formula & symmetry & system & method & spin population summed over all Cr atoms [electrons] & spin population summed over all Ge atoms [electrons] & spin population summed over all O atoms [electrons] \\
\hline
rutile GeO2 & #136 & chromium at the germanium position, charge -1, spin 3/2, about D2h symmetry & PBEsol on HSE06 geometries & 2.71 & 0.05 & 0.24 \\